With harmonic transition-state theory on rev-vdW-DF2, we obtain for the reaction Ru(dmbd)(CO)3* → Ru(CO)3* + dmbd* on Ru(0001) precovered with 7.5 NH per nm² (1.59 nm² cell, dmbd: 2,3-dimethylbutadiene) (remark: this method missed its lab check on clean surfaces' barriers; a lower path may have been missed; only an estimate, as no saddle converged; may be too fast, as any rise to the separated fragments isn't counted) a log10 of the forward rate constant in s⁻¹ (200 °C) of 1.7, a log10 of the forward rate constant in s⁻¹ (300 °C) of 4.1, a log10 of the forward rate constant in s⁻¹ (400 °C) of 5.8 and a log10 of the reaction probability per collision from the gas (300 °C, if the layer doesn't block it) of 0.0. Calculations on the reaction Al(CH3)3F* + MoO2F* → Al(CH3)2F* + MoO2(CH3)F* on Mo(110) with harmonic transition-state theory on r2SCAN+rVV10//rev-vdW-DF2 (remark: the same calculation in rev-vdW-DF2 missed its lab check on barriers; close to its periodic image, so may depend on the cell's size; only an estimate, as no saddle converged) yield a log10 of the forward rate constant in s⁻¹ (200 °C, per site at unit coverages) of 10.3, a log10 of the forward rate constant in s⁻¹ (300 °C, per site at unit coverages) of 10.5 and a log10 of the forward rate constant in s⁻¹ (400 °C, per site at unit coverages) of 10.7. With harmonic transition-state theory on optB88-vdW//rev-vdW-DF2, we obtain for cyclo[C(C)CHCHCHCH]_ad + O_ad → cyclo[C(C)CCHCHCH]_ad + OH_ad on the (211) surface of Ir (remark: the same calculation in rev-vdW-DF2 missed its lab check on barriers; the barrier may be too low, as DFT didn't follow the whole path) a log10 of the forward rate constant in s⁻¹ (200 °C, per site at unit coverages) of -3.3, a log10 of the forward rate constant in s⁻¹ (300 °C, per site at unit coverages) of -0.4, a log10 of the forward rate constant in s⁻¹ (400 °C, per site at unit coverages) of 1.6 and a log10 of the backward rate constant in s⁻¹ (300 °C, per site at unit coverages) of 1.9. Calculations on the dissociation step *Al(CH3)Br2 → *AlBr2 + *CH3 on the (111) facet of Al3Sc terminated by both Al and Sc with harmonic transition-state theory on r2SCAN+rVV10//rev-vdW-DF2 (remark: the same calculation in rev-vdW-DF2 missed its lab check on barriers) yield a log10 of the forward rate constant in s⁻¹ (200 °C) of 3.1, a log10 of the forward rate constant in s⁻¹ (300 °C) of 4.6, a log10 of the forward rate constant in s⁻¹ (400 °C) of 5.7, a log10 of the backward rate constant in s⁻¹ (300 °C, per site at unit coverages) of 7.7 and a log10 of the reaction probability per collision from the gas (300 °C) of 0.0. With harmonic transition-state theory on rev-vdW-DF2, we obtain for the surface reaction CH3CH2OH_ads → CH3CHOH_ads + H_ads on single-crystal Co(0001) (remark: this method missed its lab check on barriers) a log10 of the forward rate constant in s⁻¹ (200 °C) of 4.9, a log10 of the forward rate constant in s⁻¹ (300 °C) of 6.1, a log10 of the forward rate constant in s⁻¹ (400 °C) of 7.0, a log10 of the backward rate constant in s⁻¹ (300 °C, per site at unit coverages) of 6.9 and a log10 of the reaction probability per collision from the gas (300 °C) of -4.9. With harmonic transition-state theory on optB88-vdW//rev-vdW-DF2, we obtain for Rh(PF3)2* → Rh(PF3)* + PF3* on Rh(111) (remark: the same calculation in rev-vdW-DF2 missed its lab check on barriers; an earlier saddle may be higher) a log10 of the forward rate constant in s⁻¹ (200 °C) of 12.0, a log10 of the forward rate constant in s⁻¹ (300 °C) of 12.1, a log10 of the forward rate constant in s⁻¹ (400 °C) of 12.1 and a log10 of the backward rate constant in s⁻¹ (300 °C, per site at unit coverages) of 11.7. With harmonic transition-state theory on r2SCAN+rVV10//rev-vdW-DF2, we obtain for CHCHC(ads) → CHC(ads) + CH(ads) on γ-TiAl(110) with Al termination (remark: the same calculation in rev-vdW-DF2 missed its lab check on barriers; the slab's lower magnetic state isn't used) a log10 of the forward rate constant in s⁻¹ (200 °C) of 8.5, a log10 of the forward rate constant in s⁻¹ (300 °C) of 9.3, a log10 of the forward rate constant in s⁻¹ (400 °C) of 9.9 and a log10 of the backward rate constant in s⁻¹ (300 °C, per site at unit coverages) of 3.8. With harmonic transition-state theory on r2SCAN+rVV10//rev-vdW-DF2, we obtain for the surface reaction CH3CC_ads → CH2CC_ads + H_ads on single-crystal Ni(111) (remark: the same calculation in rev-vdW-DF2 missed its lab check on barriers) a log10 of the forward rate constant in s⁻¹ (200 °C) of 5.7, a log10 of the forward rate constant in s⁻¹ (300 °C) of 6.9, a log10 of the forward rate constant in s⁻¹ (400 °C) of 7.8 and a log10 of the backward rate constant in s⁻¹ (300 °C, per site at unit coverages) of 7.4. Calculations on the reaction W(N(CH3)2)2* → W(CH3NCH2)(N(CH3)2)* + H* on Si-terminated tetragonal WSi2(112) with harmonic transition-state theory on rev-vdW-DF2 (remark: this method missed its lab check on barriers) yield a log10 of the forward rate constant in s⁻¹ (200 °C) of 5.9, a log10 of the forward rate constant in s⁻¹ (300 °C) of 7.3, a log10 of the forward rate constant in s⁻¹ (400 °C) of 8.2 and a log10 of the backward rate constant in s⁻¹ (300 °C, per site at unit coverages) of 3.3. With harmonic transition-state theory on RPBE//rev-vdW-DF2, we obtain for splitting of chemisorbed Al(CH3)BrCl into adsorbed Al(CH3)Cl and a bromine adatom on Al-terminated Al3Ti(110) a log10 of the forward rate constant in s⁻¹ (200 °C) of 11.2, a log10 of the forward rate constant in s⁻¹ (300 °C) of 11.4, a log10 of the forward rate constant in s⁻¹ (400 °C) of 11.6, a log10 of the backward rate constant in s⁻¹ (300 °C, per site at unit coverages) of 11.6 and a log10 of the reaction probability per collision from the gas (300 °C) of 0.0. Calculations on the reaction Si2* → 2 Si* on Si-terminated tetragonal MoSi2(112) with harmonic transition-state theory on r2SCAN+rVV10//rev-vdW-DF2 (remark: the same calculation in rev-vdW-DF2 missed its lab check on barriers; the surface itself rearranges; the saddle has no imaginary mode on a rigid slab) yield a log10 of the forward rate constant in s⁻¹ (200 °C) of 9.6, a log10 of the forward rate constant in s⁻¹ (300 °C) of 10.2 and a log10 of the forward rate constant in s⁻¹ (400 °C) of 10.6. With harmonic transition-state theory on r2SCAN+rVV10//rev-vdW-DF2, we obtain for RhCl(PF3)2* + AlH2* → Rh(PF3)2* + AlH2Cl* on RhAl(110) (Al/Rh termination) (remark: the same calculation in rev-vdW-DF2 missed its lab check on barriers; the barrier may be far too high, as the path may not begin at the reactant's lowest pose; no saddle was found on the path) a log10 of the forward rate constant in s⁻¹ (200 °C, per site at unit coverages) of 4.7, a log10 of the forward rate constant in s⁻¹ (300 °C, per site at unit coverages) of 6.3, a log10 of the forward rate constant in s⁻¹ (400 °C, per site at unit coverages) of 7.3 and a log10 of the backward rate constant in s⁻¹ (300 °C, per site at unit coverages) of -7.8. Calculations on the reaction CHCHC* → CHC* + CH* on Si/Ti-terminated C54-TiSi2(131) (axes a < b < c) with harmonic transition-state theory on RPBE//rev-vdW-DF2 yield a log10 of the forward rate constant in s⁻¹ (200 °C) of 1.2, a log10 of the forward rate constant in s⁻¹ (300 °C) of 3.3, a log10 of the forward rate constant in s⁻¹ (400 °C) of 4.8 and a log10 of the backward rate constant in s⁻¹ (300 °C, per site at unit coverages) of 4.9. Calculations on Al(CH3CH(CH2)CH3)* + H* → Al* + CH3CH(CH3)CH3* on Al/Ni-terminated NiAl(110) with harmonic transition-state theory on optB88-vdW//rev-vdW-DF2 (remark: the same calculation in rev-vdW-DF2 missed its lab check on barriers) yield a log10 of the forward rate constant in s⁻¹ (200 °C, per site at unit coverages) of -5.4, a log10 of the forward rate constant in s⁻¹ (300 °C, per site at unit coverages) of -2.1, a log10 of the forward rate constant in s⁻¹ (400 °C, per site at unit coverages) of 0.2 and a log10 of the backward rate constant in s⁻¹ (300 °C, per site at unit coverages) of 1.8. Calculations on the reaction CH2NCH2* → CH2N* + CH2* on Si-terminated PtSi(011) (axes b < a < c) with harmonic transition-state theory on r2SCAN+rVV10//rev-vdW-DF2 (remark: the same calculation in rev-vdW-DF2 missed its lab check on barriers) yield a log10 of the forward rate constant in s⁻¹ (200 °C) of 4.2, a log10 of the forward rate constant in s⁻¹ (300 °C) of 5.8, a log10 of the forward rate constant in s⁻¹ (400 °C) of 7.0 and a log10 of the backward rate constant in s⁻¹ (300 °C, per site at unit coverages) of 3.9. With harmonic transition-state theory on rev-vdW-DF2, we obtain for dissociation of adsorbed AlH2Cl into AlHCl* and H* on Al-terminated θ-CuAl2(001) (remark: this method missed its lab check on barriers) a log10 of the forward rate constant in s⁻¹ (200 °C) of 9.2, a log10 of the forward rate constant in s⁻¹ (300 °C) of 9.9, a log10 of the forward rate constant in s⁻¹ (400 °C) of 10.4, a log10 of the backward rate constant in s⁻¹ (300 °C, per site at unit coverages) of 10.8 and a log10 of the reaction probability per collision from the gas (300 °C) of 0.0.